Simulation summary

1. HfAu2 (space group I4/mmm): PBEsol density ρ 17.65 g/cm³, ΔE vs. competing phases -44 meV/atom, density of states at the Fermi level 0.52 per eV per atom
2. monoclinic VBiPbO5 (space group C2/m, #12), (001)-oriented surface: r2SCAN γ_surf 0.51 J m-2
3. rhombohedral Al31RhSb8As24 (space group R3m, #160): r2SCAN+rVV10 formation enthalpy -0.45 eV/atom
4. LiGeSbO5 (space group Cc): r2SCAN+rVV10 calculated electronic band gap 3.17 eV
5. cubic MgPb2TeO6: r2SCAN bulk modulus B 136 GPa
6. rhombohedral Pt3La2Si (space group R-3m, #166), (10-14)-oriented surface: r2SCAN (remark: perhaps lowered by a distortion) γ_surf 1.00 J m-2
7. orthorhombic Cu2BaSe2, (110)-oriented surface: r2SCAN γ_surf 0.55 J m-2
8. orthorhombic TiBaO3, interstitial H atom: r2SCAN, against HSE06's band edges donor ionisation energy (EC − ED) 0.25 eV, deepest defect level measured from the nearest band edge 0.25 eV, defect formation energy of interstitial hydrogen in the +1 charge state for EF at the top of the valence band -1.39 eV